Within optB88-vdW, IrOs2 (space group C2/m) (remark: doubtful: it includes the strain energy of another functional's geometry) is found to have a formation energy of 0.08 eV/atom. SnCuNi3Ca2Si (space group P3m1) was studied in r2SCAN, where its formation energy equals -0.35 eV/atom. MnCrVGe (space group F-43m) was studied in LDA (remark: doubtful), where its formation energy equals -0.20 eV/atom. Within optB88-vdW, tetradymite-type Bi2SeTe2 (space group R-3m) is found to have a formation energy of -0.34 eV/atom. Measurements on Bi2SeTe2 (R-3m) find a formation enthalpy of -112 kJ/mol. SnCoIrMn (space group F-43m) was studied in TPSS, where its formation energy equals -0.23 eV/atom. Within PBEsol, CsBi2NbSe6 (space group C2/m) is found to have a formation energy of -0.56 eV/atom. Au2LaO4 (space group I4_1/a) was studied in PBEsol, where its formation energy equals -1.40 eV/atom. TiCu2O4 (space group Fd-3m) was studied in optB88-vdW (remark: doubtful: it includes the strain energy of another functional's geometry), where its formation energy equals -1.74 eV/atom. BiSn2Pd8 (space group C2/m) was studied in HSE06 (remark: doubtful: it includes the strain energy of another functional's geometry), where its formation energy equals -0.58 eV/atom. Within TM, InCu3AuNi (space group P-6m2) is found to have a formation energy of 0.03 eV/atom. Within LDA, Al3Ir4Fe (space group P4/mmm) is found to have a formation energy of -0.69 eV/atom. Within PBEsol, Al2InPSb2 (space group Cm) is found to have a formation energy of -0.18 eV/atom. MnAu4Te4 (space group I-42m) was studied in r2SCAN, where its formation energy equals -0.12 eV/atom. Ga2MgO4 (space group Cmce) was studied in r2SCAN, where its formation energy equals -2.33 eV/atom. GaAlAu2SSe3 (space group P1) was studied in PBEsol, where its formation energy equals -0.44 eV/atom. Within BEEF-vdW, RhScBaO6 (space group P312) is found to have a formation energy of -1.81 eV/atom. Y2AsBi (space group P4/mmm) was studied in LDA, where its formation energy equals -1.24 eV/atom. Within MACE-MPA-0 (machine-learned potential), Ru3CuAl2 (space group P3m1) is found to have a formation energy of -0.14 eV/atom. Within WC, ZrHfSbP (space group P-6m2) (remark: doubtful: it includes the strain energy of another functional's geometry) is found to have a formation energy of -1.14 eV/atom. AlTlCs2Cl6 (space group P4/mmm) was studied in PBEsol, where its formation energy equals -1.49 eV/atom. Within r2SCAN, GaFeY (space group P4/nmm) (remark: doubtful: a missing or small moment may come from starting with too little spin, or none) is found to have a formation energy of -0.19 eV/atom. MgPdO3 (space group P63/mmc) was studied in AM05, where its formation energy equals -0.97 eV/atom. Cu8Fe (space group I4/mmm) was studied in r2SCAN (remark: doubtful: it includes the strain energy of another functional's geometry), where its formation energy equals 0.09 eV/atom. Pt2Hf2VS10 (space group P-3m1) was studied in MACE-MPA-0+D3(BJ) (machine-learned potential), where its formation energy equals -1.00 eV/atom. Within RPA@r2SCAN, Rh5Mo (space group Cmmm) is found to have a formation energy of -0.17 eV/atom. Pd4NdLa2Mg4 (space group Immm) was studied in SOGGA (remark: doubtful: it includes the strain energy of another functional's geometry), where its formation energy equals -0.54 eV/atom. AuTa4C2Sb (space group P-6m2) was studied in r2SCAN, where its formation energy equals -0.42 eV/atom. Al4CuCo3 (space group P4/mmm) was studied in SevenNet-0 (machine-learned potential), where its formation energy equals -0.53 eV/atom. In2NaAgTe4 (space group I-42m) was studied in MS2 (remark: doubtful: it includes the strain energy of another functional's geometry), where its formation energy equals -0.39 eV/atom. Within HSE06, BiIn (space group P2/m) (P2/m chemical order, 50% hetero-pairs) (remark: doubtful: it includes the strain energy of another functional's geometry) is found to have a formation energy of 0.04 eV/atom. Within SevenNet-0+D3(BJ) (machine-learned potential), C26H16S2 (space group P21/c) is found to have a formation energy of -0.05 eV/atom. In2CuSn2 (space group C2/m) was studied in PET-OMat-S (machine-learned potential), where its formation energy equals 0.04 eV/atom.